DFT results

| compound | symmetry | method | bulk modulus [GPa] | lab value |
|---|---|---|---|---|
| cubic Rb₂LiAlF₆ | No. 225 | DFT-r2SCAN | 51 | - |
| tetragonal Ti₄Os₅Al | No. 123 | DFT-r2SCAN | 262 | - |
| orthorhombic lanthanum borate | No. 62 | DFT-r2SCAN | 113 | - |
| orthorhombic Y₃Ni₃Ga₈ | No. 71 | DFT-r2SCAN | 101 | - |
| orthorhombic La₂CoO₄ | No. 64 | r2SCAN+U | 135 | - |
| monoclinic Pt₆Si₅ | No. 11 | DFT-r2SCAN | 198 | - |
| hexagonal Ti₂PdC | No. 194 | DFT-r2SCAN | 182 | - |
| trigonal LiCaCoF₆ | No. 163 | DFT-r2SCAN | 75 | - |
| Mg2FeO4 | Cmmm | r2SCAN+U | 135 | - |
| CuAu-ordered Ga₂SbAs | No. 115 | DFT-r2SCAN | 61 | - |
| hexagonal UPt₃ | No. 194 | DFT-r2SCAN | 205 | bulk modulus = 209 GPa |
| tetragonal AgGaSnSe₄ | No. 82 | DFT-r2SCAN | 31 | - |
| tetragonal Ba₂AgInO₄ | No. 123 | DFT-r2SCAN | 88 | - |
| anti-Ruddlesden-Popper Ba₄Sb₂O | - | r2SCAN+rVV10 | 40 | - |
| InGeAs | Imm2 | r2SCAN+rVV10 | 61 | - |
| Tutton salt K₂Cu(SO₄)₂·6H₂O | - | r2SCAN+U+rVV10 | 32 | - |